Calculated properties

gas-phase reaction GeH3(OH) → GeH2 + H2O by CCSD(T)//PBE0-D3(BJ) (remark: not checked against measurements) => enthalpy of reaction at 298 K 162.4 kJ mol⁻¹
the gas-phase reaction Al(N(CH3)2)(C2H5)2 → Al(N(CH3)2) + CH3CH2CH2CH3 by PBE0-D3(BJ) (remark: not checked against measurements) => enthalpy of reaction at 298 K 98.5 kJ mol⁻¹, reaction entropy at 298 K and 1 bar 138 J/(mol K)
gas-phase reaction RhF3 + SiH4 → RhHF2 + SiH3F by CCSD(T)//PBE0-D3(BJ) (remark: not checked against measurements; the program warned about an electronic state; a large T1 diagnostic) => enthalpy of reaction at 298 K -235.0 kJ mol⁻¹
gas-phase reaction Si2H6 → 2 SiH3 by RPBE//PBE0-D3(BJ) (remark: not checked against measurements) => enthalpy of reaction at 298 K 284.2 kJ mol⁻¹
gas-phase abstraction pathway from InF3 + CH3 to InF2 + CH3F by PBE0-D3(BJ)//ωB97X-D3(BJ) => ΔH_rxn at 298 K -47.5 kJ mol⁻¹
gas-phase ligand exchange Rh(MeCp)(chd) + AlH3 → RhH(chd) + AlH2(MeCp), chd: 1,3-cyclohexadiene by ωB97M-V//ωB97X-D3(BJ) (remark: not checked against measurements) => ΔH_rxn at 298 K 148.1 kJ mol⁻¹, reaction Gibbs free energy (T = 100 °C, p = 1 bar) 127.0 kJ mol⁻¹, reaction Gibbs free energy (T = 200 °C, p = 1 bar) 121.1 kJ mol⁻¹, reaction Gibbs free energy (T = 300 °C, p = 1 bar) 115.1 kJ mol⁻¹, reaction Gibbs free energy (T = 400 °C, p = 1 bar) 109.2 kJ mol⁻¹
gas-phase abstraction pathway from SiF4 + CH3 to SiF3 + CH3F by CCSD(T)//ωB97X-D3(BJ) => ΔH_rxn at 298 K 233.8 kJ mol⁻¹
the gas-phase reaction IrCl(CO)3 → Ir(CO)3 + Cl by PBE0-D3(BJ) (remark: not checked against measurements) => enthalpy of reaction at 298 K 380.5 kJ mol⁻¹, reaction entropy at 298 K and 1 bar 139 J/(mol K)
gas-phase addition Mo((CH3)3CN)2(N(CH3)2)2 + NH3 → Mo((CH3)3CNH)((CH3)3CN)(N(CH3)2)2(NH2) by ωB97M-V//ωB97X-D3(BJ) (remark: not checked against measurements) => ΔH_rxn at 298 K 28.9 kJ mol⁻¹, reaction Gibbs free energy (T = 100 °C, p = 1 bar) 99.6 kJ mol⁻¹, reaction Gibbs free energy (T = 200 °C, p = 1 bar) 117.3 kJ mol⁻¹, reaction Gibbs free energy (T = 300 °C, p = 1 bar) 134.5 kJ mol⁻¹, reaction Gibbs free energy (T = 400 °C, p = 1 bar) 151.3 kJ mol⁻¹
gas-phase reaction ZrCp2Me2 + HF → ZrCpMe2F + CpH by CCSD(T)//PBE0-D3(BJ) (remark: not checked against measurements) => enthalpy of reaction at 298 K 1.9 kJ mol⁻¹
vapor-phase ligand metathesis of RuCl2(CO)3 with BH3 giving RuHCl(CO)3 and BH2Cl by ωB97M-V//ωB97X-D3(BJ) (remark: not checked against measurements) => ΔH_rxn at 298 K -89.5 kJ mol⁻¹, reaction Gibbs free energy (T = 100 °C, p = 1 bar) -96.9 kJ mol⁻¹, reaction Gibbs free energy (T = 200 °C, p = 1 bar) -98.9 kJ mol⁻¹, reaction Gibbs free energy (T = 300 °C, p = 1 bar) -100.9 kJ mol⁻¹, reaction Gibbs free energy (T = 400 °C, p = 1 bar) -102.8 kJ mol⁻¹
gas-phase reaction Ir(Me-amd)(CO)2 → Ir(CO)2 + Me-amd, Me-amd: N,N'-dimethylacetamidinate by CCSD(T)//PBE0-D3(BJ) (remark: not checked against measurements; spin-orbit coupling is treated only roughly; the program warned about an electronic state) => enthalpy of reaction at 298 K 442.2 kJ mol⁻¹
gas-phase reaction WOCl4 + NH3 → WOCl3(NH2) + HCl by ωB97M(2)//PBE0-D3(BJ) (remark: not checked against measurements) => enthalpy of reaction at 298 K 21.4 kJ mol⁻¹
the gas-phase ligand exchange RhCl(PF3)2 + Al(CH3)3 → Rh(CH3)(PF3)2 + Al(CH3)2Cl by r2SCAN-D4//ωB97X-D3(BJ) (remark: not checked against measurements) => ΔH_rxn at 298 K -38.4 kJ mol⁻¹
the gas-phase reaction SiI3N(C(CH3)(NCH(CH3)2))(CH(CH3)2) → CH3CH(CH3)NC(CH3)NC(CH3)CH3 + SiHI3 by optB88-vdW//PBE0-D3(BJ) (remark: not checked against measurements) => enthalpy of reaction at 298 K 152.8 kJ mol⁻¹
the gas-phase reaction SbBr3 + HF → SbFBr2 + HBr by PBE0-D3(BJ) (remark: not checked against measurements) => enthalpy of reaction at 298 K 35.2 kJ mol⁻¹, reaction entropy at 298 K and 1 bar 15 J/(mol K)